Calculated properties

Task: estimate the r²SCAN result for V4SiC2As in P-6m2.
Answer: mean Bader effective charge QB of V 1.30 e, mean Bader effective charge QB of Si -0.78 e, mean Bader effective charge QB of C -1.75 e and mean Bader effective charge QB of As -0.92 e

Q: What does r2SCAN+rVV10 give for Rb2EuMgBi2 in P-4m2, tetragonal?
A: The mean Bader effective charge QB of Rb is 0.72 e, the mean Bader effective charge QB of Eu is 1.19 e, the mean Bader effective charge QB of Mg is 1.33 e and the mean Bader effective charge QB of Bi is -1.98 e.

Q: What does r²SCAN give for Mg2Ni2RuZn5 in P4/mbm, tetragonal?
A: The mean Bader effective charge QB of Mg is 1.59 e, the mean Bader effective charge QB of Ni is -0.90 e, the mean Bader effective charge QB of Ru is -0.62 e and the mean Bader effective charge QB of Zn is -0.15 e.

Q: What does r2SCAN+U give for BiCoO3 in Pnma, orthorhombic?
A: The mean Bader effective charge QB of Bi is 1.99 e, the mean Bader effective charge QB of Co is 1.70 e and the mean Bader effective charge QB of O is -1.23 e.

Task: estimate the r²SCAN result for LaAl2CmO6 in Imm2, orthorhombic.
Answer: mean Bader effective charge QB of La 2.14 e, mean Bader effective charge QB of Al 2.59 e, average Bader charge of Cm 2.12 e and mean Bader effective charge QB of O -1.58 e

Task: estimate the r²SCAN result for Ca5Al2P6 in Pbam, orthorhombic.
Answer: mean Bader effective charge QB of Ca 1.43 e, mean Bader effective charge QB of Al 2.06 e and mean Bader effective charge QB of P -1.88 e

Task: estimate the r²SCAN result for Fe3Co4Rh in P4/mmm, tetragonal.
Answer: mean Bader effective charge QB of Fe 0.32 e, mean Bader effective charge QB of Co -0.08 e and mean Bader effective charge QB of Rh -0.64 e

Q: What does r²SCAN give for Y2Ir7 in R-3m, rhombohedral?
A: The mean Bader effective charge QB of Y is 1.83 e and the mean Bader effective charge QB of Ir is -0.52 e.

Task: estimate the r²SCAN result for Ca2Ni4Sn3Ge in P-4m2, tetragonal.
Answer: mean Bader effective charge QB of Ca 1.41 e, mean Bader effective charge QB of Ni -0.54 e, mean Bader effective charge QB of Sn -0.11 e and mean Bader effective charge QB of Ge -0.32 e

Task: estimate the r²SCAN result for BaSrGaGe in Amm2.
Answer: mean Bader effective charge QB of Ba 1.15 e, mean Bader effective charge QB of Sr 1.31 e, mean Bader effective charge QB of Ga -1.01 e and mean Bader effective charge QB of Ge -1.45 e

Q: What does r²SCAN give for Hf2MoGa in P4/mmm, tetragonal?
A: The mean Bader effective charge QB of Hf is 1.15 e, the mean Bader effective charge QB of Mo is -1.09 e and the mean Bader effective charge QB of Ga is -1.20 e.

Q: What does r²SCAN give for SrCuScS3 in Cmcm?
A: The mean Bader effective charge QB of Sr is 1.55 e, the mean Bader effective charge QB of Cu is 0.42 e, the mean Bader effective charge QB of Sc is 1.86 e and the mean Bader effective charge QB of S is -1.28 e.